compound, symmetry, system, expt., method, calculated minimum direct energy gap [eV]
InGaZnO4, R3m, -2% biaxial strain in the (0001) plane, unstrained InGaZnO4 (R-3m): band gap 3.5 eV (single crystal), GGA-PBEsol, 1.181